Computed values

With BEEF-vdW, we obtain for MnFeCo20Ni2 [Amm2] (remark: doubtful: it includes the strain energy of another functional's geometry) a ΔEf of 0.06 eV atom⁻¹.
Calculations on Ga5NAs3P [R3m] with r2SCAN meta-GGA yield a ΔEf of -0.31 eV atom⁻¹.
With PET-OMat-S (machine-learned potential), we obtain for Rh3Ni2Cu [P3m1] a ΔEf of 0.08 eV atom⁻¹.
With SCAN+rVV10, we obtain for CoPtNi2Ge2 [P4mm] (remark: doubtful: it includes the strain energy of another functional's geometry) a ΔEf of -0.28 eV atom⁻¹.
Calculations on V2CrN [P63/mmc] with r2SCAN meta-GGA (remark: doubtful: a missing or small moment may come from starting with too little spin, or none) yield a ΔEf of -0.48 eV atom⁻¹.
With HSE06 hybrid DFT, we obtain for Pt3C [P6322] (remark: doubtful: it includes the strain energy of another functional's geometry) a ΔEf of 0.31 eV atom⁻¹.
Calculations on Ir2NiCu2Al5 [Cm] with vdW-DF2 (remark: doubtful: it includes the strain energy of another functional's geometry) yield a ΔEf of -0.50 eV atom⁻¹.
With r2SCAN meta-GGA, we obtain for Ruddlesden–Popper Sr3V2O7 [I4/mmm] a ΔEf of -3.08 eV atom⁻¹.
Calculations on GeSi5C5Sn [Pmm2] with SevenNet-l3i5 (machine-learned potential) yield a ΔEf of 0.09 eV atom⁻¹.
Calculations on PdPt2Ni8 [C2/m] with HSE06 hybrid DFT (remark: doubtful: it includes the strain energy of another functional's geometry) yield a ΔEf of -0.19 eV atom⁻¹.
Calculations on MoNi3 [Pm-3n] with DFT (PBEsol) yield a ΔEf of -0.06 eV atom⁻¹.
Calculations on TiSn3SSe7 [P3m1] with LAK (remark: doubtful: it includes the strain energy of another functional's geometry) yield a ΔEf of -0.54 eV atom⁻¹.